According to GGA-PBEsol, LiC [Immm] (+2% (010) biaxial strain) has a maximum first-shell C–neighbour separation r_max of 1.259 Å and a strain perpendicular to the (010) plane of -0.272 %.